Calculated properties

RPBE run on Si vacancy on Mo/Si-terminated A15 Mo3Si(100), unreconstructed surface, lowest-energy termination (remark: the same calculation in r2SCAN missed its lab check on pure metals' adatoms; a lower path may exist) finished: diffusion barrier along the faster of two orthogonal surface directions = 2.49 eV, activation energy of diffusion, formation plus migration (along the faster of two perpendicular surface axes, stoichiometric crystal at 300 °C) = 5.23 eV, energy barrier to surface migration in the slower of two mutually perpendicular directions = 3.72 eV, activation energy of diffusion, formation plus migration (along the slower of two perpendicular surface axes, stoichiometric crystal at 300 °C) = 6.46 eV
r2SCAN+rVV10 run on clean Si(001)-2×1, reaction SiH3Cl(g) → SiH3* + Cl* (dissociative adsorption; the two halves go to facing atoms of two dimer rows) at whichever two nearby dimer atoms give the lowest path (bare Si and bare Si), 2.36 nm² cell (remark: not checked against measurements; a state with two lone dangling bonds may have a lower, spin-polarized form) finished: product energy referenced to the separated reactants = -2.08 eV
DD-RSH-CAM run on zirconia in P42/nmc, #137, interstitial sodium (remark: a lower state may be missing; this method missed its lab check) finished: (+1/0) level relative to the valence band maximum = 6.10 eV, (+1/0) level's depth below the conduction band minimum = 0.56 eV
RPBE run on boron atom occupying an interstitial hole at the Σ3 (111)[1-10] symmetric tilt CSL boundary in CsCl-structure RuAl, one solute per 0.62 nm² of boundary area (remark: not checked against measurements) finished: lowest segregation energy relative to an interstitial site in bulk RuAl (negative = favored) = -0.11 eV
r2SCAN on HSE06 geometries run on α-gallium nitride, complex formed by a substitutional iron impurity at the gallium site and the gallium vacancy, charge -3, spin 5/2, about C1 symmetry, nucleus: Fe with 4 N at 1.83 to 2.03 Å, part of the defect and with the most spin (remark: transition-metal guests' couplings missed their lab check; the orbital term is left out, and may be large) finished: isotropic ⁵⁷Fe hyperfine coupling constant A_iso = -8.38 MHz, ⁵⁷Fe dipolar hyperfine parameter A_dip (A∥ = A_iso + 2A_dip) = 0.51 MHz
r2SCAN on r2SCAN+rVV10 geometries run on pristine (0001) facet of α-phase Al2O3, Si atom (bonded to 4 F, and to O of the surface) of intact adsorbed SiF4, θ = 0.73 nm⁻² (remark: partly dissociated, with a bond stretched by over 18%; a bond of the surface opens) finished: ground-state partial charge on Si from Bader analysis = 3.27 e, Bader atomic charge q(Si) in the core-hole final state, hole charge counted = 3.51 e, increase in the adsorbate's Bader electron population with the core hole (an overestimate of the charge transfer) = 0.30
rev-vdW-DF2 run on subsurface interstitial O under the Rh(111) surface, the most weakly bound atom of an adsorbed layer of 5.3 O atoms/nm² (3 per cell), with the others left on the surface, most stable site up to 2.15 Å deep finished: ν_min(O) (lowest of 3 modes, fixed host) = 506 cm-1, second lowest of the three O normal-mode frequencies in a rigid host = 599 cm-1, highest of the three O normal-mode frequencies in a rigid host = 627 cm-1
HSE06 on r2SCAN geometries run on amorphous indium zinc oxide with an atomic In:Zn ratio of 2:1, O atom (bonded to 3 In and 1 Zn; 3.92 Å from the defect) at an O vacancy holding one H (charge -1; as H on metal; the missing O was bonded to 3 In; nearest metals In at 2.0 Å, In at 2.0 Å, In at 2.2 Å, In at 3.3 Å and In at 3.8 Å) (remark: such values missed their lab check; a learned potential made the glass; the structure isn't a minimum in HSE06; it may ionize in a larger cell; metals trap two of the electrons, and in HSE06 such forms are almost never as stable as charge +1; includes a lasting rearrangement of the glass) finished: ¹⁷O C_Q = -3.43 MHz
transition-state theory on ωB97M-V//r2SCAN+rVV10 run on methylated amorphous SiO2 (a model of SiOCH), with 2.8 Si-CH3 and 1.4 OH per nm², carrying the product of O-H* + Mo(NtBu)2(NMe2)2 → O-Mo(NtBu)2(NMe2)* + HNMe2, reaction Mo(NtBu)2(NMe2)* + H2 → MoH(NtBu)2* + HNMe2, 1.45 nm² cell, gas at 10 Pa (remark: not checked against measurements; one patch of a glass that a learned potential made; the reference surface relaxed to a lower form; the slab may have a lower form) finished: log10(r_net / s⁻¹) per site at 150 °C, competing reactions neglected = -13.8, log10(r_net / s⁻¹) per site at 250 °C, competing reactions neglected = -10.7, log10(r_net / s⁻¹) per site at 350 °C, competing reactions neglected = -8.6, log10(r_net / s⁻¹) per site at 450 °C, competing reactions neglected = -7.0
a mean-field microkinetic model on optB88-vdW//rev-vdW-DF2 (worse than guessing on published processes) run on thermal ALD of TiAl on Al-terminated γ-TiAl(110) from TiBr4, then Al(CH3CH(CH2)CH3)3, doses: 10 Pa for 2 s then 100 Pa for 10 s, with 5 s purges (remark: this model missed its lab check; saturation is unsure, as dense layers rebuild the surface; etching, with solid C favoured; that may be false, as this functional puts deposition too far uphill; the amount may depend on the film's assumed reach; the co-reactant alone keeps depositing its own metal; etching may be this functional's error) finished: net growth per cycle of aluminum at a deposition temperature of 400 °C = -4.7 atoms/nm², net growth per cycle of titanium at a deposition temperature of 400 °C = -4.7 atoms/nm²
r2SCAN ΔSCF on r2SCAN+rVV10 geometries run on clean NiSi(010) surface (indexed in Pnma with b as the shortest axis), surface Ni atom (bonded to 5 Si, and to In of the adsorbate; 0.1 Å below the adsorbate-free surface's top heavy atom) beside intact adsorbed InMe3, θ = 0.89 nm⁻² (remark: its lab check passed, but had no case like this; the thin slab distorts; the surface is metastable, as it has a lower form; partly dissociated, with a bond stretched by over 18%; at best metastable, as a reacted form is lower) finished: Ni 2p3/2 relative binding energy (substrate line set to zero) = -0.57 eV, initial-state term of ΔE_B(Ni 2p3/2) relative to the substrate line = -0.58 eV, Ni 2p3/2 final-state shift vs. the substrate line = 0.01 eV
r²SCAN run on amorphous InGaZnO4 (a-InGaZnO4), O atom (bonded to 2 In, 1 Ga and 1 Zn at 1.88 to 2.41 Å), non-defective cell, melt-quench realization 6 (remark: such values missed their lab check; a learned potential made the glass) finished: ¹⁷O C_Q = 3.39 MHz, electric-field-gradient (EFG) asymmetry η = 0.45
r2SCAN+rVV10 run on a free-standing (010) film of 6 cation layers cut from polar orthorhombic (Pca21) HfO2, polar axis c, with 1 × (O replaced by 2 F) on each face per 26 Å² cell (remark: not checked against measurements) finished: cation interlayer relaxation Δd_1,2 vs. bulk (counted from the surface inward, top and bottom averaged) = -0.6 %, cation interlayer relaxation Δd_2,3 vs. bulk (counted from the surface inward, top and bottom averaged) = 0.1 %, cation interlayer relaxation Δd_3,4 vs. bulk (counted from the surface inward, top and bottom averaged) = -0.5 %
LDA run on Hf0.5Zr0.5O2 (Pca2₁) doped with Si at 3.12% of the cation sublattice, 0 GPa, one Zr16Hf15SiO64 quasirandom supercell, spatially uniform +P to −P switching, cross-plane oxygen motion through Pbcm (remark: not checked against measurements) finished: ferroelectric switching barrier = 153.6 meV per formula unit, ΔE(reversed − initial), same dopant site occupancy = 1.0 meV per formula unit, ½ΔP on switching, c-axis component = 71.0 μC/cm2
ωB97X-D3(BJ) run on gaseous RuCl2⁻, quartet, anion of: ruthenium dichloride finished: Hirshfeld partial charge on ruthenium = -0.06 e, Hirshfeld partial charge on each chlorine atom = -0.47 e, net Hirshfeld spin population at the Ru site = 2.74, unpaired spin population on each chlorine from Hirshfeld analysis = 0.13
r²SCAN run on amorphous Ga2O3 (a-Ga2O3), Ga atom (bonded to 5 O; 3.20 Å from the defect) at an O vacancy holding two H (charge 0; as two H on metals; the missing O was bonded to 3 Ga; nearest metals Ga at 1.7 Å, Ga at 1.9 Å, Ga at 2.1 Å, Ga at 2.9 Å and Ga at 3.2 Å) (remark: such values missed their lab check; a learned potential made the glass; the sign means little, as η is near 1) finished: quadrupole interaction constant C_Q of the ⁷¹Ga nucleus = -8.5 MHz, electric-field-gradient (EFG) asymmetry η = 0.98
LDA run on monoclinic P21/c HfO2 with 6.25% cation-site Be doping and 3.12% of O sites vacant for charge compensation, σ = 0, single SQS configuration, Hf30Be2O62 finished: average clamped static dielectric constant = 16.1, smallest eigenvalue of the static ε_r tensor at zero strain change = 13.8, second-largest principal static permittivity at constant strain = 16.6, highest principal static relative permittivity at constant strain = 17.9
LAK on r2SCAN geometries run on amorphous indium zinc oxide with an atomic In:Zn ratio of 1:5, In atom (with a share of the trapped electrons; neighbours O at 2.08, 2.13 and 2.18 Å; nearest metal In at 2.98 Å; 1.76 Å from the defect) at an O vacancy (charge 0; the missing O was bonded to 3 In; nearest metals In at 1.8 Å, In at 1.9 Å, In at 2.3 Å, Zn at 3.1 Å and Zn at 3.2 Å) (remark: such values missed their lab check, which had only other elements; a learned potential made the glass) finished: ¹¹⁵In quadrupolar coupling constant C_Q = -227 MHz, electric-field-gradient (EFG) asymmetry η = 0.82
RPBE//rev-vdW-DF2 run on reaction TaF5(g) + 5 [Al(CH3)2Cl]2(g) → Ta(s) + 5 Al(CH3)2F(g) + 5 Al(CH3)Cl2(g) + 5 CH3(g) (remark: this method missed its lab check, putting depositions too far uphill) finished: ΔE_el for the reaction = 12.37 eV, Gibbs reaction energy at 200 °C, all gases at 1 bar each = 4.39 eV, Gibbs reaction energy at 300 °C, all gases at 1 bar each = 2.90 eV, Gibbs reaction energy at 400 °C, all gases at 1 bar each = 1.43 eV
HSE06 on r2SCAN geometries run on amorphous indium gallium oxide with an atomic In:Ga ratio of 2:1, O atom (bonded to 2 In and 2 Ga at 1.89 to 2.23 Å), non-defective cell, melt-quench realization 2 (remark: such values missed their lab check; a learned potential made the glass) finished: ¹⁷O C_Q = -1.63 MHz
r2SCAN+rVV10 run on perovskite-phase SrTiO3 with Ca occupying 4 of the Sr sites in 8 formula units, single SQS, (110) film under -2% biaxial strain, space group Pm, pseudocubic axes a ≤ b (remark: not checked against measurements; the perovskite cell's tilts and polarity may come from its cation order; for one orientation of the dopants) finished: mean metal–anion–metal bridging angle between octahedra = 160.6 deg, largest cell-angle deviation Δθ_max from 90° = 2.0 deg
DD-PBE0 on HSE06 geometries run on rutile titanium dioxide in P42/mnm, #136, interstitial hydrogen, charge 0, spin 1/2, about C1 symmetry, nucleus: Ti with 6 O at 1.91 to 2.00 Å, 3.5 Å from the atom with the most spin (remark: hardly checked against measurements for such a metal; much of the isotropic part may be the PAW potential's error; the orbital term is left out, and may be large) finished: ⁴⁷Ti isotropic hyperfine coupling constant = -3.12 MHz
r²SCAN run on amorphous In-Ga-Zn oxide (In:Ga:Zn = 5:1:3), O atom (neighbours Zn at 1.95 Å (which has 4 O), In at 2.14 Å (6 O), In at 2.17 Å (5 O), In at 2.19 Å (6 O); 2.89 Å from the defect) at an O vacancy holding two H (charge 0; as two H on metals; the missing O was bonded to 2 In and 1 Zn; nearest metals In at 2.1 Å, In at 2.1 Å, Zn at 2.2 Å, In at 3.2 Å and Zn at 3.2 Å) (remark: such values missed their lab check; a learned potential made the glass) finished: ¹⁷O C_Q = -1.80 MHz, electric-field-gradient (EFG) asymmetry η = 0.68
optB86b-vdW on r2SCAN geometries run on TiB2 in P6/mmm, Al migration by the vacancy mechanism, on Ti's site, paired with a vacancy of Ti, rich limits set by the pure elements or spontaneous vacancies, ignoring other compounds (remark: the same calculation in r2SCAN missed its lab check; may not be converged with the cell's size; diffusion in real samples may be far faster) finished: Ti-rich activation energy for diffusion via equilibrium vacancies = 10.75 eV, B-rich activation energy for diffusion via equilibrium vacancies = 7.46 eV
ωB97M-V//PBE0-D3(BJ) run on the gas-phase reaction ZrI4 + H2O → ZrI3(OH) + HI (remark: not checked against measurements) finished: ΔH_298K for the reaction = -7.3 kJ mol⁻¹, Gibbs free energy of reaction at 298 K and 1 bar = -15 kJ mol⁻¹, Gibbs free energy of reaction at 500 K and 1 bar = -22 kJ mol⁻¹, Gibbs free energy of reaction at 700 K and 1 bar = -30 kJ mol⁻¹
B2GP-PLYP-D3(BJ)//ωB97X-D3(BJ) run on NH⁻ formation from gaseous HCNH by electron-induced dipolar dissociation with loss of CH⁺, parent molecule: iminomethyl radical (remark: not checked against measurements) finished: 0 K thermochemical threshold energy = 17.50 eV
PBEsol on HSE06 geometries run on beta-Si3N4 in P63/m, interstitial H next to interstitial O, charge 0, spin 1/2, about C1 symmetry, nucleus: Si with 4 N at 1.72 to 1.76 Å, 2.82 Å from the atom with the most spin (remark: this charge is never the stable one; the isotropic part lacks core polarization) finished: isotropic part of the ²⁹Si hyperfine tensor = 6.35 MHz, ²⁹Si anisotropic hyperfine parameter b (with A∥ = a + 2b) = -0.89 MHz
scalar-relativistic r2SCAN run on pair of neutral Cd and Re atoms in vacuum, lowest-energy state found, separate α and β spatial orbitals finished: ⟨S²⟩(R = 0.9 Å) = 3.76, ⟨S²⟩(R = 1 Å) = 3.76, ⟨S²⟩(R = 1.1 Å) = 3.76, ⟨S²⟩(R = 1.2 Å) = 3.76, ⟨S²⟩(R = 1.3 Å) = 3.76, ⟨S²⟩(R = 1.4 Å) = 3.76
LAK on r2SCAN geometries run on amorphous indium gallium oxide with an atomic In:Ga ratio of 3:1, H atom (neighbours In at 1.81 Å (which has 5 O), In at 2.07 Å (5 O); nearest O at 2.52 and 2.62 Å) at interstitial H (charge -1; as H on metal; nearest metals In at 1.8 Å, In at 2.1 Å, In at 3.1 Å, In at 3.5 Å and In at 3.7 Å) (remark: such values missed their lab check, which had only other elements; a learned potential made the glass; usually not the lowest form at this charge) finished: C_Q(²H) = 0.055 MHz, electric-field-gradient (EFG) asymmetry η = 0.19
harmonic transition-state theory on rev-vdW-DF2 run on the reaction SiI2N(CH3)2* → SiIN(CH3)2* + I* on Si-terminated C49-TiSi2(021) (axes a < c < b) (remark: this method missed its lab check on barriers) finished: log₁₀ of the forward rate constant k_f (s⁻¹) at 200 °C = 10.4, log₁₀ of the forward rate constant k_f (s⁻¹) at 300 °C = 10.8, log₁₀ of the forward rate constant k_f (s⁻¹) at 400 °C = 11.1, common logarithm of the rate constant of the back reaction in s⁻¹ per site, at 300 °C and unit coverages = 4.8
PBE0-D3(BJ) run on gaseous GeEtCl3 finished: Ge-L bond length (L bound through C) = 1.931 Å, Ge-L bond length (L bound through Cl) = 2.137 Å, IAO charge on the central Ge = 1.03 e, QTAIM atomic charge q(Ge) at the central atom = 1.84 e
r2SCAN+rVV10 run on tetragonal (P42/nmc) Hf0.5Zr0.5O2:In with In at a cation-site fraction of 12.5% and compensating V_O at an O-site fraction of 3.12%, σ = 0, single SQS configuration, Hf14Zr14In4O62 finished: mean atomic charge of In from Bader analysis = 2.00 e, mean atomic charge of Hf from Bader analysis = 2.73 e, mean atomic charge of Zr from Bader analysis = 2.69 e, mean atomic charge of O from Bader analysis = -1.35 e